{"formula": "amorphous Si3N4 surface with 4.3 NH2 nm⁻² and 4.3 NH nm⁻²", "case": "reaction N-H* + Ru(tmm)(CO)3 → N-Ru(CO)3(tmm·H)* (Ru(tmm)(CO)3 = tricarbonyl(trimethylenemethane)ruthenium) at a full inhibitor layer of 2,2,6,6-tetramethyl-3,5-heptanedione (enol) (bound by Hthd + NH2* → C11H19O2* + NH3; 1.7 per nm²), less one molecule per cell,, lateral cell area: 1.16 nm²", "xc": "r2SCAN+rVV10", "remark": "not checked against measurements; its edge-sharing tetrahedra may be unusually reactive; one patch of a glass that a learned potential made; the reference layer relaxed to a lower form; the slab has a lower form", "reaction energy from the separated reactants to the adsorbed products [eV]": -0.13}
{"formula": "gaseous aniline⁺", "case": "doublet, cation of: aniline", "xc": "ωB97X-D3(BJ)", "ZPE [eV]": 3.231}
{"formula": "MgO", "sg": "Fm-3m", "case": "in shear on (111) along [11-2], other stresses relaxed", "xc": "DFT-PBEsol", "remark": "past the first instability in r2SCAN", "true shear stress τ at γ = 42% [GPa]": 28.0, "true shear stress τ at γ = 45.5% [GPa]": 27.7, "true shear stress τ at γ = 49% [GPa]": 27.2}
{"formula": "the reaction Al(iPr-amd)I2* → Al(iPr-amd)I* + I* on Al-terminated θ-CuAl2(001)", "case": "iPr-amd: N,N'-diisopropylacetamidinate", "xc": "harmonic transition-state theory on RPBE//rev-vdW-DF2", "log10 of the reverse rate coefficient in s⁻¹ per surface site at 300 °C, for unit coverages of the reacting species": 5.8, "log10 of the reaction probability per incident gas molecule at 300 °C": -19.3}
{"formula": "interface between Si2N2O and Si(001)", "case": "Si dangling bond (backed by three Si, a centre of the Pb family) near the interface, 0.8 Å into the Si from interface 1, total charge 0, reaction: Si• + HF → Si-F + H", "xc": "RPBE", "remark": "one path at one site in one model; the released atom ends up bonded, not free; an end point may not be fully relaxed; not checked against measurements", "E_TS − E(DB⁰) − E(HF, gas) [eV]": 1.54, "energy change from the isolated neutral dangling bond and gaseous HF to the final state [eV]": 0.02, "E(separated products) − E(separated reactants) [eV]": 0.97}
{"formula": "neutral aqueous hydrolysis of SiH(GeH3)(OH)–GeH3 (a cluster mimicking SiGe) at the Si–Ge bond", "case": "direct mechanism in pure water, no adduct, 3 extra explicit H2O", "xc": "DLPNO-CCSD(T)/CBS//B3LYP-D4 plus ωB97M-V/SMD solvation", "remark": "this method missed its lab check; ωB97M-V's barriers for Ge and SiGe are far above those from measured etch rates", "Gibbs free energy barrier at 25 °C (largest rise from the reactants or any preceding minimum) [kJ/mol]": 94.6, "log10 of the pseudo-first-order Eyring rate constant per bond in s⁻¹ at 25 °C in pure water": -3.8}
{"formula": "the aqueous cleavage of the Si-O bond of Si(OH)3-OSn(OH)3 (a cluster model of a silicate of Sn) by OH⁻", "case": "3 further explicit waters, etchant at 1 mol/L, associative path", "xc": "PBE0-D3(BJ)/SMD//B3LYP-D4", "remark": "this method missed its lab check; includes the metal's uptake of water; the metal may hold too few waters; forms with a further bridge, which can be much lower, were left out", "complexation free energy at 25 °C (reactant complex minus separated reactants) [kJ/mol]": -78.9, "ΔG(separated reactants → TS1) for Si-O formation with 2 H transfers at 25 °C [kJ/mol]": 17.6, "Gibbs energy of the addition intermediate at 25 °C measured from the isolated reactants [kJ/mol]": -24.8, "Gibbs energy at 25 °C of the second transition state, where the silicon–oxygen bond breaks, referenced to infinitely separated reactants [kJ/mol]": -18.9, "ΔG of the product complex vs. separated reactants (25 °C) [kJ/mol]": -74.9}
{"formula": "4H-SiC", "sg": "P63mc", "case": "fluorine substituting for carbon (F(C)), at the 2b Wyckoff position with 4 Si nearest neighbours, average distance 1.88 Å", "xc": "DD-RSH-CAM", "remark": "a charge may not be stable", "PL band width W(300 K) for electron capture by the +2 state [eV]": 0.48}